Computed values

Within DFT-PBEsol, B interstitial at the (112)[11̄0] symmetric tilt GB in C11b MoSi₂ (A = 0.82 nm² per solute) (remark: not checked against measurements) is found to have a segregation energy at the most stable site, relative to an interstitial site in bulk MoSi₂ (negative = favourable) of -1.48 eV.